Computed values

| formula | system | method | remark | result |
|---|---|---|---|---|
| oxygen vacancy with incorporated sulfur near the interface between amorphous Al₂O₃ and the amorphous SiO₂ beneath it | a-Al₂O₃ side of interface 1, d = 0.6 Å | HISS | one site in one model; the glass itself may hold the carrier; includes a wider rearrangement of the stack; its depth differs with its charge; the same calculation in HSE06 missed its lab check | (+3/+2) charge transition level above the a-Al₂O₃ VBM 0.89 eV |
| gallium interstitial near the heterointerface of an amorphous Al₂O₃ film on amorphous InGa₃Zn₂O₈ | 1.3 Å into the amorphous InGa3Zn2O8 from interface 1, bonded to 4 O at charge +3, bonded to 1 Ga + 3 O at charge +1 | HSE06 hybrid DFT | one site in one model; one charge is only metastable; includes a wider rearrangement of the stack; the defect moves or rebonds away from this site; not converged with the cell's size; an unsure charge correction; this method missed its lab check | (+3/+1) charge transition level above the a-Al₂O₃ VBM 3.17 eV; EC − Et (+3/+1, a-Al₂O₃) 2.27 eV |
| near-interface H_i at the In₀.₅Ga₀.₅As(110)/Al₂O₃ interface | 8.0 Å into the In0.5Ga0.5As from interface 2, the lower (110) face of In0.5Ga0.5As against Al2O3, bonded to 1 As at charge +1, bonded to 1 Ga at charge -1 | HSE06 hybrid DFT | one site in one model; one charge is only metastable; its depth differs with its charge; this method missed its lab check | (+1/-1) charge transition level above the a-Al₂O₃ VBM 4.03 eV; EC − Et (+1/-1, a-Al₂O₃) 1.41 eV |